formula; space group; method; calculated smallest direct gap [eV]; volumetric mass density [g cm⁻³]; signed distance to the hull of all other phases (positive above) [meV/atom]
Gd2MgZrO6; P21/c; DFT-HSE06; 6.28; 7.02; 39